* ordered CuIn0.5Ga0.5O2 in #164: HSE06, with r2SCAN's spin-orbit correction computed energy gap of the photodiode's absorbing layer 1.88 eV
* KZnAs in #194, wavelength: 630, thickness: 600, diameter: 10, bias: 0.5, gap: HSE06, bands: semilocal: HSE06, with r2SCAN's spin-orbit correction computed energy gap of the photodiode's absorbing layer 1.16 eV
* As2O5 in P21/c: HSE06, with r2SCAN's spin-orbit correction computed energy gap of the photodiode's absorbing layer 3.28 eV
* CaGa2Si2As2 in R-3m, wavelength: 850, thickness: 1000, diameter: 20, bias: 1, gap: HSE06, bands: hse06: HSE06, with r2SCAN's spin-orbit correction computed energy gap of the photodiode's absorbing layer 0.72 eV